DFT results

1. GeCrTe3 in R-3, neutral missing chromium atom, 30-atom cell: rev-vdW-DF2 average outward movement of the atoms coordinating the defect site 0.082 angstrom, maximum host-atom displacement 0.110 angstrom
2. Hf2SSeTe2 in Cm, neutral missing sulfur atom (site 1 of 2), 24-atom cell: PBE+D3(BJ) average outward movement of the atoms coordinating the defect site 0.053 angstrom, maximum host-atom displacement 0.082 angstrom
3. TiHfS2Se2 in P-3m1, neutral selenium-on-sulfur antisite defect, 24-atom cell: PBE+D3(BJ) average outward movement of the atoms coordinating the defect site 0.041 angstrom, maximum host-atom displacement 0.043 angstrom
4. Nb2LiNaO6 in R3, neutral missing oxygen atom (4-fold site), 40-atom cell: r²SCAN average outward movement of the atoms coordinating the defect site 0.029 angstrom, maximum host-atom displacement 0.143 angstrom
5. ordered Mg0.75Zn0.25O in Pm-3m, neutral missing magnesium atom, 32-atom cell: PBEsol average outward movement of the atoms coordinating the defect site 0.113 angstrom, maximum host-atom displacement 0.126 angstrom
6. Ba2PCl in R-3m, neutral phosphorus-on-chlorine antisite defect, 28-atom cell: LDA average outward movement of the atoms coordinating the defect site -0.070 angstrom, maximum host-atom displacement 0.071 angstrom
7. CoRu3Y2 in R-3m, neutral missing ruthenium atom, 24-atom cell: PBEsol average outward movement of the atoms coordinating the defect site 0.000 angstrom, maximum host-atom displacement 0.075 angstrom
8. NbAs2 in I4/mmm, neutral As-on-Nb antisite, 27-atom cell: PBE+D3(BJ) average outward movement of the atoms coordinating the defect site 0.059 angstrom, maximum host-atom displacement 0.195 angstrom
9. Al2GaBAs4 in Pm, neutral missing gallium atom, 32-atom cell: r²SCAN average outward movement of the atoms coordinating the defect site -0.191 angstrom, maximum host-atom displacement 0.343 angstrom
10. NbWSe2Te2 in P3m1, neutral Se-on-Te antisite (next to 3 W), 24-atom cell: rev-vdW-DF2 average outward movement of the atoms coordinating the defect site -0.043 angstrom, maximum host-atom displacement 0.045 angstrom
11. Nb3MoCN2 in I4mm, neutral Nb vacancy (5-fold site), 35-atom cell: r²SCAN average outward movement of the atoms coordinating the defect site 0.050 angstrom, maximum host-atom displacement 0.109 angstrom
12. CuPt-ordered GaP0.5As0.5 in R3m, neutral missing arsenic atom, 28-atom cell: PBEsol average outward movement of the atoms coordinating the defect site -0.257 angstrom, maximum host-atom displacement 0.488 angstrom
13. CaLiP in P31m, neutral missing lithium atom, 27-atom cell: r²SCAN average outward movement of the atoms coordinating the defect site -0.012 angstrom, maximum host-atom displacement 0.152 angstrom
14. NiVSi in F-43m, neutral nickel-on-vanadium antisite defect, 24-atom cell: PBE average outward movement of the atoms coordinating the defect site 0.098 angstrom, maximum host-atom displacement 0.098 angstrom
15. ordered Hf0.5Zr0.5Se2 in P-3m1, neutral hafnium-on-zirconium antisite defect, 24-atom cell: PBE+D3(BJ) average outward movement of the atoms coordinating the defect site -0.012 angstrom, maximum host-atom displacement 0.013 angstrom
16. Ge3Si3N8 in P-6, neutral Ge-on-Si antisite, 28-atom cell: PBEsol average outward movement of the atoms coordinating the defect site 0.077 angstrom, maximum host-atom displacement 0.086 angstrom
17. KLaTi2O6 in P4/mmm, neutral O vacancy (site 2 of 3), 40-atom cell: LDA average outward movement of the atoms coordinating the defect site 0.232 angstrom, maximum host-atom displacement 0.232 angstrom
18. ZrHfSSe3 in P3m1, neutral selenium-on-sulfur antisite defect, under +0.75% of biaxial strain in the (0001) plane, 24-atom cell: PBE+D3(BJ) average outward movement of the atoms coordinating the defect site 0.032 angstrom, maximum host-atom displacement 0.035 angstrom
19. NiTiSi4 in R-3m, neutral missing silicon atom (10-fold site), 24-atom cell: PBEsol average outward movement of the atoms coordinating the defect site -0.047 angstrom, maximum host-atom displacement 0.205 angstrom
20. Al2Ni in P-3m1, neutral missing aluminum atom, 27-atom cell: r²SCAN average outward movement of the atoms coordinating the defect site 0.023 angstrom, maximum host-atom displacement 0.051 angstrom
21. Al4TaTi in Amm2, neutral missing aluminum atom (site 4 of 4), 36-atom cell: PBE average outward movement of the atoms coordinating the defect site -0.025 angstrom, maximum host-atom displacement 0.121 angstrom
22. CuNa3O2 in Ibam, neutral missing sodium atom (4-fold site), 24-atom cell: PBEsol average outward movement of the atoms coordinating the defect site 0.009 angstrom, maximum host-atom displacement 2.407 angstrom
23. ordered InP0.5As0.5 in R3m, neutral missing arsenic atom (site 2 of 2), 32-atom cell: PBEsol average outward movement of the atoms coordinating the defect site -0.216 angstrom, maximum host-atom displacement 0.599 angstrom
24. Mo4S4Se3Te in P3m1, neutral Se vacancy (site 1 of 3), 36-atom cell: PBE+D3(BJ) average outward movement of the atoms coordinating the defect site -0.021 angstrom, maximum host-atom displacement 0.043 angstrom
25. Zn4S3Se in P3m1, neutral Zn vacancy (site 1 of 4), 32-atom cell: LDA average outward movement of the atoms coordinating the defect site -0.068 angstrom, maximum host-atom displacement 0.121 angstrom
26. AlGaNP in P3m1, neutral missing phosphorus atom, 36-atom cell: PBEsol average outward movement of the atoms coordinating the defect site -0.135 angstrom, maximum host-atom displacement 0.305 angstrom
27. ordered Si0.75Ge0.25O2 in Cmmm, neutral missing oxygen atom (site 2 of 3), 24-atom cell: r²SCAN average outward movement of the atoms coordinating the defect site -0.167 angstrom, maximum host-atom displacement 0.660 angstrom
28. GeSi11 in C2, neutral Si vacancy (site 1 of 6), 36-atom cell: PBE average outward movement of the atoms coordinating the defect site -0.204 angstrom, maximum host-atom displacement 0.387 angstrom
29. AlFe3H in Pm-3m, neutral aluminum-on-iron antisite defect, 40-atom cell: PBEsol average outward movement of the atoms coordinating the defect site 0.156 angstrom, maximum host-atom displacement 0.156 angstrom
30. InAs, neutral missing arsenic atom, 32-atom cell: LDA average outward movement of the atoms coordinating the defect site -0.329 angstrom, maximum host-atom displacement 0.329 angstrom
31. HfTaS2Se2 in Pm, neutral S vacancy (next to 2 Hf and 1 Ta), 24-atom cell: PBE+D3(BJ) average outward movement of the atoms coordinating the defect site 0.306 angstrom, maximum host-atom displacement 0.423 angstrom
32. Al2InN3 in P3m1, neutral missing aluminum atom (site 4 of 4), 36-atom cell: PBEsol average outward movement of the atoms coordinating the defect site 0.329 angstrom, maximum host-atom displacement 0.358 angstrom